Computed values

PBE0@PBE run on β-gallium(II) selenide in P6_3/mmc, two-dimensional crystal, number of layers: 2 finished: electron affinity = 3.26 eV; vs experimental value: GaSe (phase not stated): electron affinity = 3.35 eV
PBE run on ordered Ga0.5Al0.5Sb in R3m finished: cell length a = 4.403 Å, unit-cell parameter c = 21.55 Å, crystal density = 4.687 g cm⁻³, avg. NN distance r_NN = 2.694 Å, separation of the closest pair of atoms = 2.693 Å
RPBE run on WCo(11-20) slab in P-6m2, film 6.7 angstroms in thickness (remark: doubtful) finished: vacuum work function = 4.00 eV
PBEsol run on delafossite copper gallium oxide(11-20) slab, film 7.4 angstroms in thickness finished: electron affinity = 4.09 eV
PBE run on phase III potassium nitrate, Ba-on-K substitution, 1 of 7 replaced (remark: doubtful: it relaxed to a cell whose proportions differ from the given one's by over 8%) finished: net magnetic moment of the simulation cell (spin only) = 1 Bohr magnetons, maximum site-projected spin moment = 0.070 Bohr magnetons
r2SCAN run on PdZn3 in P-6m2, neutral vacancy on the Zn sublattice (next to 12 Zn), simulation box of 36 atoms finished: average outward displacement of the defect's nearest neighbors = -0.041 Å, largest host-atom relaxation distance = 0.059 Å
PBEsol run on InGa2P3(010) slab in Imm2, film 5.9 angstroms in thickness finished: E_surf = 0.86 J/m^2
r2SCAN run on Mg3Zn2CdO6(10-10) slab in P31m, film 5.0 angstroms in thickness finished: VBM depth below vacuum = 6.10 eV
PBEsol run on GeAsSe, neutral Se on the Ge site (site 1 of 2) in a sheet, simulation box of 24 atoms (remark: doubtful) finished: VBM depth below vacuum = 5.05 eV
PBEsol run on defect chalcopyrite zinc gallium telluride finished: ΔH_f = -0.33 eV atom⁻¹
HSEsol run on InBiBr6, two-dimensional crystal (remark: doubtful: it includes the strain energy of another functional's geometry) finished: ΔE_mix vs. isostructural 2D BiBr3 and 2D InBr3 = 2.151 meV atom⁻¹
r2SCAN run on copper(II) oxide(101) slab in P4_2/mmc, film 7.7 angstroms in thickness finished: E_surf = 0.81 J/m^2